[r²SCAN] hexagonal Ca3Al4Si2 [No. 189]: nearest neighbours (Al–Si) = 2.69 Å, nearest neighbours (Al–Al) = 2.80 Å, nearest neighbours (Ca–Al) = 2.96 Å
[r2SCAN+rVV10] triclinic C4S3Cl4 [No. 2]: nearest neighbours (C–C) = 1.38 Å, nearest neighbours (C–Cl) = 1.69 Å, nearest neighbours (C–S) = 1.73 Å, nearest neighbours (S–Cl) = 2.07 Å
[r²SCAN] Y8FeIn3 [P63mc]: nearest neighbours (Y–Fe) = 2.69 Å, nearest neighbours (Y–In) = 3.08 Å
[r²SCAN] La6YIn5 [Cmmm]: nearest neighbours (La–In) = 3.33 Å, nearest neighbours (Y–In) = 3.49 Å
[r²SCAN] La8Rh3Ir [Cm]: nearest neighbours (La–Rh) = 2.77 Å, nearest neighbours (La–Ir) = 2.81 Å
[r2SCAN+rVV10] monoclinic C12H14Br2CdN2 [No. 14]: nearest neighbours (H–C) = 1.08 Å, nearest neighbours (N–C) = 1.34 Å, nearest neighbours (C–C) = 1.38 Å, nearest neighbours (N–Cd) = 2.39 Å, nearest neighbours (H–Br) = 2.62 Å
[r2SCAN+U] triclinic Ni2FeGeO6 [No. 1]: nearest neighbours (Ge–O) = 1.83 Å, nearest neighbours (Ni–O) = 1.91 Å, nearest neighbours (Fe–O) = 1.92 Å
[r2SCAN+U+rVV10] RbCaFe2Cl8 [C2/m]: nearest neighbours (Fe–Cl) = 2.22 Å, nearest neighbours (Ca–Cl) = 2.70 Å, nearest neighbours (Rb–Cl) = 3.29 Å
[r²SCAN] cubic V6NiPd [No. 200]: nearest neighbours (V–V) = 2.31 Å, nearest neighbours (V–Ni) = 2.63 Å, nearest neighbours (V–Pd) = 2.65 Å
[r²SCAN] Co8Rh [I4/mmm]: nearest neighbours (Co–Co) = 2.46 Å, nearest neighbours (Co–Rh) = 2.54 Å
[r²SCAN] orthorhombic Nb2SeSBr2 [No. 44]: nearest neighbours (Nb–S) = 2.37 Å, nearest neighbours (Nb–Se) = 2.52 Å, nearest neighbours (Nb–Br) = 2.81 Å
[r²SCAN] orthorhombic LaCo2PN [No. 63]: nearest neighbours (Co–N) = 1.94 Å, nearest neighbours (Co–P) = 2.32 Å, nearest neighbours (La–N) = 2.55 Å
[r²SCAN] tetragonal Y12Al7Ge [No. 140]: nearest neighbours (Al–Al) = 2.76 Å, nearest neighbours (Y–Al) = 2.99 Å, nearest neighbours (Y–Ge) = 3.02 Å
[r2SCAN+rVV10] monoclinic Rb2CePuSe4 [No. 10]: nearest neighbours (Pu–Se) = 2.95 Å, nearest neighbours (Ce–Se) = 2.99 Å, nearest neighbours (Rb–Se) = 3.42 Å
[r²SCAN] Ca2Ir2Si2C [C2/m]: nearest neighbours (Ir–C) = 1.87 Å, nearest neighbours (Ir–Si) = 2.42 Å, nearest neighbours (Ca–C) = 2.66 Å
[r²SCAN] Mg2Au9 [C2/m]: nearest neighbours (Au–Au) = 2.85 Å, nearest neighbours (Mg–Au) = 2.85 Å